We ran r²SCAN on SrLiCl3 in R3c, rhombohedral and found that its calculated least direct gap is 6.09 eV.

When NaRb2AsF6 in Fm-3m, cubic is calculated with HSE06, the calculated least direct gap is 6.09 eV.

We ran HSE06 on Al6Ge5 in R-3c, rhombohedral and found that its calculated least direct gap is 1.13 eV.

When YSb3S6 in P2_1/m, monoclinic is calculated with HSE06, the calculated least direct gap is 1.62 eV and the calculated band gap with spin-orbit coupling is 1.59 eV.

We ran HSE06 on SnSr2 in Pnma, orthorhombic and found that its calculated least direct gap is 0.59 eV and its calculated band gap with spin-orbit coupling is 0.56 eV.

When Li3P11 in Cm is calculated with HSE06, the calculated least direct gap is 2.19 eV.

When palladium diarsenide in C2/c, monoclinic is calculated with HSE06, the calculated least direct gap is 0.96 eV, the density is 7.15 g/cm³ and the energy above competing phases is -124 meV/atom. Experiment gives PdAs2 (Pa-3) a density of 7.9 g/cm³.

We ran HSE06 on RbKS2 in P-62m and found that its calculated least direct gap is 2.83 eV.

We ran HSE06 on K2TeS4 in C2/m, monoclinic and found that its calculated least direct gap is 2.45 eV.

We ran HSE06 on ZrLiKSe3 in Cmcm, orthorhombic and found that its calculated least direct gap is 1.80 eV, its density is 4.14 g/cm³ and its energy above competing phases is 1 meV/atom.

When Sr3Sb2O6 in P-1, triclinic is calculated with HSE06, the calculated least direct gap is 3.76 eV.

When Mg2GeSiN4 in Pc, monoclinic is calculated with HSE06, the calculated least direct gap is 5.09 eV.